Relaxed structures from a DFT study of Sc on Si's site next to Si on C's site in SiC (P63mc); 4H polytype, on the quasi-cubic site of C and the quasi-cubic site of Si

They can include metastable forms, forms that only their symmetry keeps from distorting, and reference structures, such as a clean host or a free molecule. Many lattices were held, and may come from another functional. Learned potentials proposed many of the starting structures, and made any amorphous part.

A supercell with the defect (79 C, 1 Sc and 80 Si atoms, net moment 1 μB), relaxed in HSE06:
160
Lattice="-6.1558 10.6622 0 7.6948 -2.6655 -10.0772 -12.3116 -5.3311 0" pbc="T T T"
Si -10.775 2.666 -8.303
C -6.201 -5.259 -8.19
C -3.024 -5.247 -8.19
C -7.694 -2.664 -8.188
C -4.62 -2.66 -8.19
C 1.499 -2.66 -8.184
C 4.517 -2.666 -8.194
C -1.532 -2.626 -8.182
C -9.191 -0.071 -8.191
C -6.147 0 -8.188
C -3.076 -0.008 -8.182
C 0.004 0.01 -8.184
C 3.071 0 -8.184
C -1.543 2.629 -8.183
C -7.594 2.672 -8.189
C -4.577 2.663 -8.188
C 1.541 2.664 -8.184
C -0.048 5.247 -8.195
C -6.153 5.336 -8.188
C -3.087 5.325 -8.191
Si -6.177 -3.521 -7.555
Si -3.057 -3.502 -7.56
Si -0.019 -3.55 -7.558
Si -7.675 -0.92 -7.556
Si -4.616 -0.891 -7.563
Si 1.528 -0.884 -7.552
Si 4.609 -0.887 -7.559
Si -6.097 1.777 -7.556
Si -3.07 1.76 -7.554
Si 0.006 1.773 -7.55
Si 3.08 1.779 -7.562
Si -7.684 4.45 -7.554
Si -4.618 4.437 -7.561
Si -1.569 4.392 -7.564
Si 1.539 4.439 -7.56
Si -3.138 7.105 -7.564
Si -4.613 -5.969 -7.526
Si -1.527 -0.869 -7.546
Si -9.014 1.659 -7.527
Si -0.224 6.98 -7.529
C -7.688 -6.225 -5.667
C -9.232 -3.552 -5.665
C -6.161 -3.548 -5.658
C -3.084 -3.545 -5.668
C -10.774 -0.877 -5.668
C -7.692 -0.893 -5.66
C -4.624 -0.893 -5.669
C -6.144 1.775 -5.66
C -3.078 1.772 -5.66
C -7.696 4.443 -5.659
C -4.621 4.44 -5.663
C -1.549 4.437 -5.672
C -6.164 7.107 -5.663
C -3.088 7.103 -5.672
C -1.533 -0.88 -5.638
C 1.534 -0.885 -5.643
C -12.344 1.759 -5.647
C -9.203 1.765 -5.644
C 0.003 1.775 -5.642
C -10.771 4.475 -5.645
Si -9.22 -5.332 -5.054
Si -10.766 -2.65 -5.054
Si -10.773 2.666 -5.081
Si -4.616 7.989 -5.052
Si -6.16 -5.32 -5.029
Si -7.695 -2.663 -5.031
Si -4.621 -2.663 -5.037
Si -1.548 -2.669 -5.048
Si -9.227 -0.006 -5.03
Si -6.156 -0.001 -5.038
Si -3.092 -0.003 -5.049
Si 0.003 0.005 -4.994
Si -7.677 2.67 -5.028
Si -4.612 2.666 -5.033
Si -1.543 2.672 -5.049
Si -9.226 5.343 -5.03
Si -6.156 5.332 -5.037
Si -3.082 5.329 -5.044
Si -0.009 5.319 -5.032
Si -1.555 7.996 -5.032
C -9.193 -5.339 -3.176
C -10.759 -2.627 -3.175
C -6.169 -0.001 -3.151
C -3.118 -0.012 -3.173
C -10.775 2.661 -3.177
C -1.547 2.695 -3.174
C -3.075 5.332 -3.158
C -7.722 7.969 -3.173
C -4.593 7.974 -3.176
C -7.694 -2.665 -3.142
C -4.621 -2.668 -3.148
C -12.315 -0.004 -3.147
C -9.233 0.009 -3.149
C -13.852 2.665 -3.147
C -7.689 2.67 -3.145
C -4.617 2.666 -3.144
C -12.301 5.33 -3.147
C -9.234 5.322 -3.149
C -6.153 5.33 -3.147
C 0.003 0.001 -3.034
Si -10.64 -4.366 -2.548
Si -7.667 -4.441 -2.51
Si -12.31 -1.776 -2.519
Si -9.219 -1.753 -2.509
Si -6.156 -1.775 -2.515
Si -3.085 -1.782 -2.52
Si -13.852 0.888 -2.519
Si -10.775 0.891 -2.526
Si -7.698 0.897 -2.518
Si -4.644 0.889 -2.513
Si -1.664 0.957 -2.547
Si -9.239 3.546 -2.526
Si -15.386 3.555 -2.52
Si -12.306 3.552 -2.525
Si -6.154 3.557 -2.512
Si -3.085 3.569 -2.514
Si -10.764 6.216 -2.517
Si -7.702 6.196 -2.511
Si -4.606 6.205 -2.515
Si -6.157 8.741 -2.547
Sc 0.006 0.001 -0.751
C -10.503 -4.289 -0.691
C -1.793 1.026 -0.69
C -6.16 8.594 -0.692
C -12.309 -1.783 -0.624
C -6.152 -1.771 -0.621
C -9.2 -1.716 -0.619
C -13.849 0.89 -0.624
C -10.78 0.889 -0.628
C -7.705 0.909 -0.625
C -4.681 0.887 -0.622
C -9.245 3.532 -0.628
C -15.389 3.559 -0.625
C -12.303 3.552 -0.626
C -6.159 3.557 -0.619
C -3.098 3.59 -0.624
C -13.78 6.22 -0.621
C -10.749 6.216 -0.623
C -7.721 6.163 -0.622
C -4.593 6.185 -0.625
C -9.232 8.884 -0.626
Si -7.686 -2.661 -0.004
Si -10.724 -2.618 -0.006
Si -15.388 0 0
Si -12.315 -0.002 -0.006
Si -9.229 0.034 0.001
Si -6.191 0.005 0.001
Si -3.143 0.01 -0.009
Si -13.847 2.666 -0.005
Si -10.777 2.654 0
Si -7.696 2.673 -0.002
Si -4.625 2.666 -0.003
Si -1.576 2.7 -0.005
Si -15.322 5.349 -0.006
Si -12.274 5.328 -0.002
Si -9.239 5.297 -0.001
Si -6.153 5.327 -0.003
Si -7.715 7.934 -0.01
Si -4.602 7.947 -0.006
Si -10.772 7.993 -0.005
